Simulation summary

formula	symmetry	case	method	remark	result
CoAgCu4	P4mm	(110) slab, 7.3 Å thin film	r2SCAN+rVV10	doubtful	spin polarisation near the Fermi level -18.06 %
Zr2V2CuAg3Ga8	Fmm2	-	DFT (r2SCAN)	-	spin polarisation near the Fermi level 9.33 %; maximum local spin moment 1.894 Bohr magnetons
CrRu2Sn	R-3m	Fe_{Cr} defect, site fraction 1/8	DFT (PBEsol)	-	spin polarisation near the Fermi level -0.55 %; total spin magnetic moment of the cell 2.299 Bohr magnetons; maximum local spin moment 3.152 Bohr magnetons
EuGa2Al2	I4/mmm	(100) slab, 6.3 Å thin film	DFT (r2SCAN)	doubtful	spin polarisation near the Fermi level 46.84 %
Co3PdNi2	P-6m2	(11-20) slab, 5.1 Å thin film	hybrid DFT (HSE06)	doubtful	spin polarisation near the Fermi level 21.44 %
VNbO4	I-4m2	-	DFT (r2SCAN)	-	spin polarisation near the Fermi level 91.07 %; maximum local spin moment 1.603 Bohr magnetons
VSn2	P6222	(0001) surface, 4.9 Å film	HSE12	-	spin polarisation near the Fermi level -7.46 %; maximum local spin moment 3.084 Bohr magnetons
Co2NiCu	P3m1	(11-20) surface, 7.4 Å film	vdW-DF-C09	doubtful	spin polarisation near the Fermi level -73.47 %
MnAu12Ag3	P4/mmm	-	r2SCAN+rVV10	-	spin polarisation near the Fermi level -6.65 %; maximum local spin moment 4.465 Bohr magnetons
rhombohedral samarium oxyfluoride	-	(0001) slab, 12.8 Å thin film	DFT (r2SCAN)	-	spin polarisation near the Fermi level 100 %; maximum local spin moment 4.967 Bohr magnetons
GdH3	P-3c1	neutral Li interstitial, 24-atom cell	DFT (PBEsol)	doubtful	spin polarisation near the Fermi level -76.12 %
TaFePt2	I4/mmm	(100) slab, 3.8 Å thin film	hybrid DFT (HSE06)	doubtful	spin polarisation near the Fermi level 13.91 %
Nb4CrN5	I4/m	(100) surface, 10.3 Å film	DFT (PBEsol)	-	spin polarisation near the Fermi level 13.61 %; maximum local spin moment 2.364 Bohr magnetons
VFe4Al3	P4/mmm	Sn_{Al} defect (site 2 of 2), site fraction 1/12	optB86b-vdW	doubtful: the average over energy may be far from the value at the Fermi level itself, and can even change the other way	spin polarisation near the Fermi level -37.53 %
YbNi4B	P6/mmm	Pd_{Ni} defect (6-fold site), site fraction 1/24	DFT (PBEsol)	-	spin polarisation near the Fermi level -2.90 %
EuHg3	-	(0001) thin film, thickness ~8 Å, Y replacing the outermost Eu atoms	DFT (PBEsol)	-	spin polarisation near the Fermi level 9.90 %; maximum local spin moment 6.904 Bohr magnetons